Simulation summary

r2SCAN+rVV10 on r2SCAN geometries run on AlN [P63mc, hexagonal], cleavage along a (10-10) plane doped with Ca at Al sites, wurtzite, 1.62 Ca atoms/nm² (1 per 4 primitive surface cells), charge-neutral supercell, cleaved across an interlayer spacing of 1.79 Å, both faces terminated by Al and N (remark: not checked against measurements) finished: W_sep(with Ca) − W_sep(pure) per Ca atom for rigid cleavage = -2.33 eV, ideal cleavage strength (rigid separation, estimated at the opening where the r2SCAN stress peaks) = 41.3 GPa, relative change in peak traction compared with the pure crystal, estimated at the r2SCAN peak opening = -9.0 %